When the gas-phase ion-pair formation e⁻ + CrO2H(OiPr) → Cr(O)H(OiPr)⁺ + O⁻ + e⁻ is calculated with ωB97M-V//ωB97X-D3(BJ) (remark: not checked against measurements; the double hybrid and the other functionals disagree), the reaction threshold energy from thermochemistry at 0 K is 11.80 eV.